Computed values

## film of cubic HfO₂(110) on trigonal AlPO₄(101̄0)
r²SCAN+rVV10 results
shortest distance across the interface: 1.69 Å

## crystalline Cr₃Hf deposited on a-Al₂O₃
DFT (r2SCAN) results
remark: a learned potential made the glass; this method failed its lab check
effective work function of the metal on the dielectric: 3.630 eV

## a-Y₀.₉Ga₀.₁O₁.₅ on Si
dielectric-dependent PBE0 results
remark: a learned potential made the glass; this method failed its lab check
calculated band gap of the dielectric: 5.676 eV

## OsRu deposited on a-HfO₂
DFT (r2SCAN) results
remark: a learned potential made the glass
work function Φ of the detached electrode: 4.611 eV
unrelaxed work of separation: 2.113 J/m2

## V/GaAs(110) Schottky junction
r²SCAN with HSE06 band edges results
remark: this method failed a lab check: a barrier's change between two contacts on one III–V crystal; this method failed a lab check: a barrier's change between two nitrides or other such compounds on Si or Ge
n-SBH: 0.29 eV
p-SBH: 0.93 eV
observed: V on GaAs: Schottky barrier for electrons = 0.8 eV (film, 1e+16 carriers per cm³, MOCVD-grown GaAs, metal deposited in UHV, I-V)

## P4/nmm LaCuOS(101) on P-3m1 SrMg2Sb2(0001)
r²SCAN+rVV10 results
work per unit area to separate the interface into two free surfaces: 0.94 J/m2
shortest distance across the interface: 2.00 Å
interface dipole: -0.18 eV

## PtSn₄/3C-SiC(110) Schottky junction
r²SCAN with HSE06 band edges results
remark: this method failed its lab check
n-SBH: 0.64 eV
p-SBH: 1.58 eV

## YB₁₂/ZnO(0001̄) Schottky junction
DFT (r2SCAN) results
interfacial energy: -2.06 J/m2

## AlₓGa₁₋ₓSb (x = 0.4375)/AlSb interface, pseudomorphic on AlSb(001)
HSE06+SOC results
ΔE_c (AlSb relative to Al₀.₄₃₇₅Ga₀.₅₆₂₅Sb): 0.173 eV
ΔE_v (Al₀.₄₃₇₅Ga₀.₅₆₂₅Sb relative to AlSb): 0.291 eV
calculated energy gap of Al₀.₄₃₇₅Ga₀.₅₆₂₅Sb: 1.079 eV
calculated energy gap of AlSb: 1.543 eV

## P63/mmc Er(10-11) on Im-3m Nb(110)
r²SCAN+rVV10 results
work per unit area to separate the interface into two free surfaces: 2.93 J/m2
shortest distance across the interface: 2.93 Å
Φ(Er) − Φ(Nb): -1.39 eV

## monolayer α-In2Se3 (octahedral In down) on ZrSiTe
r²SCAN+rVV10 with HSE06 band edges results
remark: this method failed a lab check: a barrier's change between two contacts, against spectra
n-SBH: -0.085 eV
p-SBH: 1.623 eV

## film of C15 ScNi₂(100) on anti-Ruddlesden-Popper Ca₄P₂O(001)
r²SCAN+rVV10 results
shortest distance across the interface: 2.18 Å
interface dipole: 1.32 eV